DFT results

r²SCAN+rVV10 run on TcCCl7 in Amm2 finished: E_form = -0.42 eV/atom
r²SCAN+rVV10 run on Mg3TiSe5 in C2/c finished: E_form = -1.35 eV/atom
DFT (r2SCAN) run on Hf3WN6 in Cmc21, without spin polarization finished: E_form = -1.43 eV/atom
hybrid DFT (HSE06) run on LaCu2O4 in C2/c finished: E_form = -1.68 eV/atom
DFT (r2SCAN) run on Ba2NiAlN3 in P21/c finished: E_form = -0.88 eV/atom
DFT (r2SCAN) run on LaB3O6 in C2/c, no spin finished: E_form = -2.98 eV/atom
r²SCAN+rVV10 run on Zn2Sn2As3P in C2 finished: E_form = -0.25 eV/atom
r²SCAN+rVV10 run on Sn3S5 in P-1 finished: E_form = -0.45 eV/atom